{"compound": "AuNa2K3O2Te", "space_group": "P-4m2, tetragonal", "method": "HISS", "calculated band-gap energy [eV]": 2.91}
{"compound": "GaCoCu2Se4", "space_group": "Fmm2, orthorhombic", "system": "spins parallel", "method": "LDA", "calculated band-gap energy [eV]": 0.00}
{"compound": "PdTiGe", "space_group": "P-62m, hexagonal", "system": "+2.4% uniaxial strain along [0001], other dimensions held", "method": "HSE06", "calculated band-gap energy [eV]": 0.00}
{"compound": "LaK2SbTe3S", "space_group": "Pm, monoclinic", "method": "GW (G₀W₀@r2SCAN)", "calculated band-gap energy [eV]": 2.20}